Simulation summary

An inhibitor layer of pyridine (bound by pyridine → pyridine*) on a-SiO$_{2}$ (4.1 OH/nm²) (1.45 nm² slab cell, inhibitor loading 0.7 molecules/nm²) was studied in transition-state theory on optB88-vdW//r2SCAN+rVV10 (remark: r2SCAN+rVV10 missed its lab check on layers' densities and losses; one patch of a glass that a learned potential made; the slab has a lower form; this layer may not form), where its log10(k$_{des}$/s⁻¹) for molecular desorption at 150 °C equals 2.0, its log10(k$_{des}$/s⁻¹) for molecular desorption at 250 °C equals 4.9, its log10(k$_{des}$/s⁻¹) for molecular desorption at 350 °C equals 6.8 and its log10(k$_{des}$/s⁻¹) for molecular desorption at 450 °C equals 8.1.

the short-circuited TiB$_{2}$/wz-AlN/TiB$_{2}$ heterostructure (B-terminated electrodes, all layers (0001)-oriented) (8 cation planes thick, AlB2-type TiB2 strained to fit the film, abrupt single-domain model, at the interface that the polarization points toward) was studied in r2SCAN+rVV10 (remark: not checked against measurements), where its areal density of Al(film)–B(electrode) contacts equals 12.0 per nm², its d$_{min}$(Al_film–B_electrode) equals 2.23 angstrom and its average Al(film)–B(electrode) contact distance equals 2.23 angstrom.

the reaction CH3CH2I* → CH2CH2I* + H* on Mo(110) was studied in harmonic transition-state theory on RPBE//rev-vdW-DF2 (remark: the path may rise further; only an estimate, as no saddle converged; further bonds break past the saddle), where its log10 k$_{fwd}$ (s⁻¹) at 200 °C equals 9.3, its log10 k$_{fwd}$ (s⁻¹) at 300 °C equals 9.8, its log10 k$_{fwd}$ (s⁻¹) at 400 °C equals 10.1 and its log10 of the reactive sticking probability at 300 °C equals -1.8.

Interstitial Au in β-Si$_{3}$N$_{4}$ (lowest formation energy configuration for each q) was studied in HSE06 hybrid DFT (remark: not checked against measurements), where its P$_{min}$ (q = +1, E$_{F}$ at VBM), lowest principal value of the elastic dipole tensor P$_{ij}$ (P > 0 for expansion) equals 3.7 eV, its intermediate principal value of the force dipole tensor (elastic dipole, positive for dilation of the crystal) in the +1 charge state, E$_{F}$ at the valence band top equals 9.2 eV and its largest principal elastic dipole component, q = +1, Fermi level referenced to and set at the VBM (positive sign for lattice dilation) equals 9.2 eV.

Within rev-vdW-DF2//r2SCAN+rVV10, the reaction Cl* + H* → HCl(g) (recombinative desorption) at the two atoms of one dimer (Si-Cl and Ge-H) on otherwise clean pseudomorphic Si$_{0.5}$Ge$_{0.5}$(001)-2×1 on Si (−2.0% in-plane strain) (in-plane supercell area 2.36 nm²) (remark: r2SCAN+rVV10 missed its lab check on barriers; no saddle was found; one random arrangement of the alloy) is found to have an activation barrier of 2.15 eV and an overall reaction barrier, maximum energy rise from any state to a subsequent state, including product desorption of 2.15 eV.

orthorhombic LuTe$_{3}$ (Cmcm) (r2SCAN-relaxed structure, a < c < b) was studied in r2SCAN meta-GGA (remark: without dispersion, so weakly bound layers or chains may lie too far apart), where its resistivity–mean free path product for transport along a, constant-λ approximation equals 13.9 ×10⁻¹⁶ Ω m², its ρλ along the b axis at constant λ equals 3340 ×10⁻¹⁶ Ω m², its c-axis ρ₀λ figure of merit in the constant-mean-free-path approximation equals 13.8 ×10⁻¹⁶ Ω m² and its ρ×λ figure of merit (constant mean free path, from the isotropic average of the conductivity tensor) equals 20.7 ×10⁻¹⁶ Ω m².

the gas-phase dissociative ionization e⁻ + MoO2(NEt2) → MoO2 + NEt2⁺ (rearranged) + 2 e⁻ was studied in ωB97M-V//ωB97X-D3(BJ) (remark: not checked against measurements), where its thermochemical threshold E$_{th}$(0 K) equals 8.91 eV.

gaseous GaH(OMe) (name: hydrido(methoxo)gallium) was studied in binary-encounter-Bethe (BEB) theory on Hartree-Fock orbitals with an ωB97M-V threshold (remark: not checked against measurements), where its peak total electron-impact ionisation cross-section equals 7.79 Å² and its electron energy E$_{max}$ at peak ionization cross section equals 80 eV.